r2SCAN predicts that the (110) surface of BaCuMnSe3 (Cmcm) (3.8 Å film) has a mean nearest-neighbour (NN) spacing of 2.493 angstrom, a slab thickness between the outermost nuclei of 2.686 angstrom and a minimum distance between any two atoms of 2.316 angstrom.

r2SCAN gives the BaCd$_{2}$ (110) surface (Imma) (6.6 Å film) a mean nearest-neighbour (NN) spacing of 3.128 angstrom, a slab thickness between the outermost nuclei of 5.583 angstrom and a minimum distance between any two atoms of 2.927 angstrom.

r2SCAN predicts that the (11-20) surface of Co3Cu2Al2 (R3m) (3.9 Å film) has a mean nearest-neighbour (NN) spacing of 2.375 angstrom, a slab thickness between the outermost nuclei of 3.023 angstrom and a minimum distance between any two atoms of 2.170 angstrom.

r2SCAN gives the (100) surface of Co2Pt (Pnma) (10.3 Å film) a mean nearest-neighbour (NN) spacing of 2.466 angstrom, a slab thickness between the outermost nuclei of 9.115 angstrom and a minimum distance between any two atoms of 2.385 angstrom.

PBEsol gives a (001)-oriented film of GdP (about 8 Å thick, with Zr for the outermost Gd) a mean nearest-neighbour (NN) spacing of 2.643 angstrom, a vertical distance between the top and bottom atoms of 5.607 angstrom and a shortest interatomic distance between a substituted site and the remainder of the film of 2.482 angstrom.

PBEsol predicts that the Hf$_{3}$TiAs$_{4}$ (11-20) surface (P3m1) (5.6 Å film) has a mean nearest-neighbour (NN) spacing of 2.517 angstrom, a slab thickness between the outermost nuclei of 4.193 angstrom and a minimum distance between any two atoms of 2.401 angstrom.

r2SCAN predicts that the (010) surface of CoAl2Si2 (C2/m) (7.3 Å film) has a mean nearest-neighbour (NN) spacing of 2.321 angstrom, a slab thickness between the outermost nuclei of 5.847 angstrom and a minimum distance between any two atoms of 2.237 angstrom.

r2SCAN gives the (110) surface of CaMgYZn (F-43m) (7.8 Å film) a mean nearest-neighbour (NN) spacing of 3.093 angstrom, a slab thickness between the outermost nuclei of 5.769 angstrom and a minimum distance between any two atoms of 2.933 angstrom.

r2SCAN predicts that the (10-10) surface of Y2ZrZn3 (P-3m1) (16.8 Å film) has a mean nearest-neighbour (NN) spacing of 2.922 angstrom, a slab thickness between the outermost nuclei of 15.55 angstrom and a minimum distance between any two atoms of 2.824 angstrom.

r2SCAN predicts that the (010) surface of WRh2 (Pnma) (8.7 Å film) has a mean nearest-neighbour (NN) spacing of 2.579 angstrom, a slab thickness between the outermost nuclei of 6.594 angstrom and a minimum distance between any two atoms of 2.558 angstrom.

r2SCAN gives the YHfP$_{2}$ (11-20) surface (R-3m) (5.7 Å film) a mean nearest-neighbour (NN) spacing of 2.595 angstrom, a slab thickness between the outermost nuclei of 4.008 angstrom and a minimum distance between any two atoms of 2.513 angstrom.

PBEsol gives a (10-10)-oriented film of La$_{2}$PdAl$_{6}$ (about 10 Å thick (on the ordered crystal's own axes), with Ga for the outermost Al) a mean nearest-neighbour (NN) spacing of 2.682 angstrom, a vertical distance between the top and bottom atoms of 8.775 angstrom and a shortest interatomic distance between a substituted site and the remainder of the film of 2.564 angstrom.

r2SCAN predicts that the Sr$_{2}$Pd$_{2}$In$_{3}$ (001) surface (C2/m) (20.9 Å film) has a mean nearest-neighbour (NN) spacing of 2.860 angstrom, a slab thickness between the outermost nuclei of 19.71 angstrom and a minimum distance between any two atoms of 2.732 angstrom.

HSE06 predicts that the (001) surface of MgSi2O5 (Cmcm) (4.8 Å film) has a mean nearest-neighbour (NN) spacing of 1.661 angstrom, a slab thickness between the outermost nuclei of 3.938 angstrom and a minimum distance between any two atoms of 1.548 angstrom.

r2SCAN gives the Ti$_{2}$NbVO$_{8}$ (010) surface (Imm2) (9.8 Å film) a mean nearest-neighbour (NN) spacing of 1.893 angstrom, a slab thickness between the outermost nuclei of 9.062 angstrom and a minimum distance between any two atoms of 1.813 angstrom.

PBEsol predicts that the Zr$_{4}$CoAg (110) surface (P4/mmm) (6.8 Å film) has a mean nearest-neighbour (NN) spacing of 2.758 angstrom, a slab thickness between the outermost nuclei of 4.451 angstrom and a minimum distance between any two atoms of 2.555 angstrom.

HSE06 gives the NaAuC$_{2}$ (110) surface (P4/mmm) (5.3 Å film) a mean nearest-neighbour (NN) spacing of 1.789 angstrom, a slab thickness between the outermost nuclei of 2.882 angstrom and a minimum distance between any two atoms of 1.236 angstrom.

r2SCAN gives the LaZnAs$_{2}$ (100) surface (P4/nmm) (4.1 Å film) a mean nearest-neighbour (NN) spacing of 2.602 angstrom, a slab thickness between the outermost nuclei of 2.831 angstrom and a minimum distance between any two atoms of 2.455 angstrom.

r2SCAN predicts that the (10-10) surface of YZrP2 (R-3m) (7.7 Å film) has a mean nearest-neighbour (NN) spacing of 2.587 angstrom, a slab thickness between the outermost nuclei of 6.617 angstrom and a minimum distance between any two atoms of 2.474 angstrom.

PBEsol gives the SrMg$_{2}$F$_{6}$ (11-20) surface (P-31m) (10.5 Å film) a mean nearest-neighbour (NN) spacing of 1.999 angstrom, a slab thickness between the outermost nuclei of 9.577 angstrom and a minimum distance between any two atoms of 1.886 angstrom.

r2SCAN gives the (100) surface of Sc2Pd2Ga (Immm) (4.3 Å film) a mean nearest-neighbour (NN) spacing of 2.634 angstrom, a slab thickness between the outermost nuclei of 2.194 angstrom and a minimum distance between any two atoms of 2.578 angstrom.

r2SCAN gives the (100) surface of Pt4Cu3 (I4/mmm) (6.8 Å film) a mean nearest-neighbour (NN) spacing of 2.523 angstrom, a slab thickness between the outermost nuclei of 6.112 angstrom and a minimum distance between any two atoms of 2.399 angstrom.

HSE06 gives the (100) surface of avogadrite (KBF4) (Pnma) (13.0 Å film) a mean nearest-neighbour (NN) spacing of 1.616 angstrom, a slab thickness between the outermost nuclei of 11.94 angstrom and a minimum distance between any two atoms of 1.384 angstrom.

PBEsol gives the (100) surface of Ag2Zn2Sn (P4/mbm) (3.9 Å film) a mean nearest-neighbour (NN) spacing of 2.726 angstrom, a slab thickness between the outermost nuclei of 2.362 angstrom and a minimum distance between any two atoms of 2.697 angstrom.